When Al on Ta's site (in the electrode's outer plane; nearest its centre are Al at 0.0 Å, O at 1.8 Å and N at 1.9 Å) in a stack of TaN(001)/a-HfO2/TaN(001) (+4.8 O/nm²) is calculated with PBEsol on r2SCAN geometries (remark: atoms' shifts narrowly missed their lab check; one small model of the interface; the stack has a lower, rebuilt form), the initial-state O 1s binding-energy shift caused by the defect (one atom 1.8 Å from the defect's centre) is -0.37 eV, the initial-state N 1s binding-energy shift caused by the defect (one atom 1.9 Å from the defect's centre) is -0.58 eV, the initial-state N 1s binding-energy shift caused by the defect (one atom 2.0 Å from the defect's centre) is -0.44 eV, the initial-state N 1s binding-energy shift caused by the defect (one atom 2.1 Å from the defect's centre) is -0.30 eV, the initial-state N 1s binding-energy shift caused by the defect (one atom 2.2 Å from the defect's centre) is -0.39 eV and the initial-state N 1s binding-energy shift caused by the defect (one atom 2.7 Å from the defect's centre) is -0.23 eV. We ran PBEsol on HSE06+D3(BJ) geometries on an O dangling bond (backed by two Al) (charge -1; 1.5 Å into the amorphous Al2O3 from the interface; nearest its centre are O at 0.0 Å, Al at 1.7 Å and Al at 1.7 Å) in a stack of single-layer WSe2 with an amorphous Al2O3 overlayer (remark: atoms' shifts narrowly missed their lab check; one small model of the interface) and found that its initial-state O 1s binding-energy shift caused by the defect (one atom 0.0 Å from the defect's centre) is -3.24 eV, its initial-state Al 2p binding-energy shift caused by the defect (one atom 1.7 Å from the defect's centre, the lower in value of 2 sorts there) is -1.31 eV, its initial-state Al 2p binding-energy shift caused by the defect (one atom 1.7 Å from the defect's centre, the higher in value of 2 sorts there) is -1.11 eV, its initial-state O 1s binding-energy shift caused by the defect (one atom 2.7 Å from the defect's centre) is -0.60 eV, its initial-state O 1s binding-energy shift caused by the defect (one atom 2.8 Å from the defect's centre, the lower in value of 2 sorts there) is -0.67 eV and its initial-state O 1s binding-energy shift caused by the defect (one atom 2.8 Å from the defect's centre, the higher in value of 2 sorts there) is -0.44 eV. When interstitial H (charge +1; 1.2 Å into the amorphous SiO2 from the SiO2/Hf0.5Zr0.5O2 interface nearest the channel's lower face; nearest its centre are H at 0.0 Å, O at 1.0 Å and O at 2.1 Å) in a stack of film of Hf0.5Zr0.5O2 on SiO2-covered Si(001) is calculated with PBEsol on HSE06 geometries (remark: atoms' shifts narrowly missed their lab check; one small model of the interface), the initial-state O 1s binding-energy shift caused by the defect (one atom 1.0 Å from the defect's centre) is 2.37 eV, the initial-state O 1s binding-energy shift caused by the defect (one atom 2.1 Å from the defect's centre) is 0.58 eV, the initial-state Si 2p binding-energy shift caused by the defect (one atom 2.3 Å from the defect's centre) is 0.91 eV, the initial-state O 1s binding-energy shift caused by the defect (one atom 2.3 Å from the defect's centre) is 0.58 eV, the initial-state O 1s binding-energy shift caused by the defect (one atom 2.5 Å from the defect's centre) is 0.32 eV and the initial-state Si 2p binding-energy shift caused by the defect (one atom 2.5 Å from the defect's centre, the lower in value of 2 sorts there) is 0.29 eV. We ran PBEsol on HSE06 geometries on Sn on Zn's site with added H (charge +1; 6.2 Å into the amorphous InGaZn4O7 from the interface; nearest its centre are O at 1.4 Å, O at 1.6 Å and H at 1.7 Å) in a stack of a-Al2O3/a-InGaZn4O7 stack (remark: atoms' shifts narrowly missed their lab check; one small model of the interface; includes a wider rearrangement of the stack) and found that its initial-state O 1s binding-energy shift caused by the defect (one atom 2.9 Å from the defect's centre) is 0.05 eV, its initial-state O 1s binding-energy shift caused by the defect (one atom 3.1 Å from the defect's centre, the lower in value of 2 sorts there) is 0.13 eV, its initial-state O 1s binding-energy shift caused by the defect (one atom 3.1 Å from the defect's centre, the higher in value of 2 sorts there) is 0.41 eV, its initial-state Zn 2p binding-energy shift caused by the defect (one atom 3.1 Å from the defect's centre) is 0.60 eV, its initial-state O 1s binding-energy shift caused by the defect (one atom 3.2 Å from the defect's centre) is 0.44 eV and its initial-state Zn 2p binding-energy shift caused by the defect (one atom 3.3 Å from the defect's centre) is 0.50 eV. We ran PBEsol on HSE06 geometries on a Si dangling bond (backed by three Si, a model of the Pb1 centre) with added O (charge 0; spin moment 1 μB; 0.6 Å into the Si from the interface; nearest its centre are O at 0.8 Å, Si at 0.8 Å and Si at 2.3 Å) in a stack of SiO2/Si(001) (remark: atoms' shifts narrowly missed their lab check; one small model of the interface; the defect has rebonded away from its first site) and found that its initial-state O 1s binding-energy shift caused by the defect (one atom 3.9 Å from the defect's centre) is 0.06 eV, its initial-state Si 2p binding-energy shift caused by the defect (one atom 4.0 Å from the defect's centre) is 0.05 eV, its initial-state O 1s binding-energy shift caused by the defect (one atom 4.1 Å from the defect's centre) is 0.00 eV, its initial-state O 1s binding-energy shift caused by the defect (one atom 4.2 Å from the defect's centre) is -0.03 eV and its initial-state Si 2p binding-energy shift caused by the defect (one atom 4.3 Å from the defect's centre) is -0.03 eV. We ran PBEsol on r2SCAN geometries on an O vacancy (1.4 Å outside the electrode's outer plane that the polarization points away from; nearest its centre are O at 0.1 Å, W at 2.1 Å and Hf at 2.1 Å) in a stack of orthorhombic Hf0.5Zr0.5O2 capacitor with W(001) electrodes and 6.0 excess oxygen atoms per nm² (remark: atoms' shifts narrowly missed their lab check; one small model of the interface; the stack has a lower, rebuilt form; atoms move off their sites; the defect has rebonded away from its first site) and found that its initial-state O 1s binding-energy shift caused by the defect (one atom 3.5 Å from the defect's centre, the higher in value of 2 sorts there) is 0.09 eV and its initial-state O 1s binding-energy shift caused by the defect (one atom 3.7 Å from the defect's centre) is -0.01 eV. We ran PBEsol on HSE06 geometries on an O vacancy with added N (charge -1; 0.1 Å into the amorphous In3GaZn2O8 from the interface; nearest its centre are N at 0.0 Å, Al at 1.8 Å and Ga at 1.9 Å) in a stack of amorphous Al2O3 on amorphous In3GaZn2O8 (remark: atoms' shifts narrowly missed their lab check; one small model of the interface) and found that its initial-state O 1s binding-energy shift caused by the defect (one atom 2.8 Å from the defect's centre) is -0.48 eV, its initial-state Al 2p binding-energy shift caused by the defect (one atom 2.8 Å from the defect's centre) is 0.23 eV, its initial-state O 1s binding-energy shift caused by the defect (one atom 2.9 Å from the defect's centre, the 3rd highest in value of 3 sorts there) is -0.55 eV, its initial-state O 1s binding-energy shift caused by the defect (one atom 2.9 Å from the defect's centre, the 2nd highest in value of 3 sorts there) is -0.32 eV, its initial-state O 1s binding-energy shift caused by the defect (one atom 2.9 Å from the defect's centre, the highest in value of 3 sorts there) is 0.63 eV and its initial-state O 1s binding-energy shift caused by the defect (one atom 3.1 Å from the defect's centre) is -0.18 eV. We ran PBEsol on HSE06 geometries on interstitial O (charge -2; 1.1 Å into the amorphous InGaZnO4 from the interface; nearest its centre are O at 0.0 Å, Zn at 2.0 Å and Hf at 2.1 Å) in a stack of amorphous HfO2 on amorphous InGaZnO4 (remark: atoms' shifts narrowly missed their lab check; one small model of the interface; includes a wider rearrangement of the stack; atoms move off their sites) and found that its initial-state O 1s binding-energy shift caused by the defect (one atom 3.3 Å from the defect's centre, the higher in value of 2 sorts there) is 0.06 eV, its initial-state O 1s binding-energy shift caused by the defect (one atom 3.4 Å from the defect's centre) is -0.23 eV and its initial-state Zn 2p binding-energy shift caused by the defect (mean over 2 atoms 3.5 Å from the defect's centre) is -0.33 eV. We ran PBEsol on HSE06 geometries on interstitial H (charge 0; spin moment 1 μB; 1.8 Å into the amorphous SiO2 from the interface; nearest its centre are H at 0.0 Å, Si at 1.5 Å and O at 2.5 Å) in a stack of SiO2 on Si0.5Ge0.5(001) biaxially strained to the Si lattice constant (remark: atoms' shifts narrowly missed their lab check; one small model of the interface; the alloy is an ordered stand-in) and found that its initial-state O 1s binding-energy shift caused by the defect (one atom 2.9 Å from the defect's centre) is 0.06 eV, its initial-state Si 2p binding-energy shift caused by the defect (one atom 3.0 Å from the defect's centre) is 0.13 eV, its initial-state Si 2p binding-energy shift caused by the defect (one atom 3.2 Å from the defect's centre) is -0.12 eV, its initial-state Si 2p binding-energy shift caused by the defect (one atom 3.4 Å from the defect's centre) is 0.04 eV, its initial-state O 1s binding-energy shift caused by the defect (mean over 2 atoms 3.5 Å from the defect's centre) is 0.03 eV and its initial-state Si 2p binding-energy shift caused by the defect (one atom 3.7 Å from the defect's centre) is 0.03 eV. When an O vacancy with added 2 H (charge 0; 0.9 Å into the orthorhombic Hf0.5Zr0.5O2 from the interface; nearest its centre are H at 0.8 Å, H at 0.9 Å and Zr at 1.7 Å) in a stack of orthorhombic Hf0.5Zr0.5O2(100)/amorphous SiO2 stack is calculated with PBEsol on HSE06 geometries (remark: atoms' shifts narrowly missed their lab check; one small model of the interface; the alloy is an ordered stand-in), the initial-state O 1s binding-energy shift caused by the defect (one atom 3.2 Å from the defect's centre) is -0.04 eV, the initial-state O 1s binding-energy shift caused by the defect (one atom 3.3 Å from the defect's centre) is 0.02 eV, the initial-state Zr 3d binding-energy shift caused by the defect (one atom 3.3 Å from the defect's centre) is -0.09 eV and the initial-state Zr 3d binding-energy shift caused by the defect (one atom 3.4 Å from the defect's centre) is -0.02 eV. When an O vacancy (charge +1; spin moment 1 μB; 3.5 Å into the amorphous La2O3 from the interface; nearest its centre are O at 2.4 Å, La at 2.5 Å and La at 2.5 Å) in a stack of amorphous La2O3 on amorphous HfO2 is calculated with PBEsol on HSE06 geometries (remark: atoms' shifts narrowly missed their lab check; one small model of the interface), the initial-state O 1s binding-energy shift caused by the defect (mean over 2 atoms 3.1 Å from the defect's centre) is 0.10 eV, the initial-state O 1s binding-energy shift caused by the defect (mean over 2 atoms 3.5 Å from the defect's centre) is 0.08 eV, the initial-state O 1s binding-energy shift caused by the defect (mean over 2 atoms 3.8 Å from the defect's centre) is 0.06 eV, the initial-state O 1s binding-energy shift caused by the defect (one atom 3.9 Å from the defect's centre) is 0.10 eV, the initial-state O 1s binding-energy shift caused by the defect (mean over 2 atoms 4.1 Å from the defect's centre) is 0.07 eV and the initial-state La 3d binding-energy shift caused by the defect (one atom 4.2 Å from the defect's centre) is 0.19 eV. When a Ge dangling bond (backed by three Ge) (charge -1; 1.1 Å into the Ge from the interface; nearest its centre are Ge at 0.0 Å, Ge at 2.5 Å and Ge at 2.6 Å) in a stack of GeO2 on Ge(001) is calculated with PBEsol on HSE06 geometries (remark: atoms' shifts narrowly missed their lab check; one small model of the interface), the initial-state O 1s binding-energy shift caused by the defect (one atom 3.3 Å from the defect's centre) is -0.11 eV, the initial-state O 1s binding-energy shift caused by the defect (one atom 3.9 Å from the defect's centre) is -0.16 eV, the initial-state Ge 2p binding-energy shift caused by the defect (mean over 2 atoms 4.0 Å from the defect's centre) is -0.25 eV, the initial-state Ge 2p binding-energy shift caused by the defect (one atom 4.1 Å from the defect's centre, the lower in value of 2 sorts there) is -0.23 eV, the initial-state Ge 2p binding-energy shift caused by the defect (one atom 4.1 Å from the defect's centre, the higher in value of 2 sorts there) is -0.16 eV and the initial-state Ge 2p binding-energy shift caused by the defect (mean over 2 atoms 4.2 Å from the defect's centre, the lower in value of 2 sorts there) is -0.24 eV.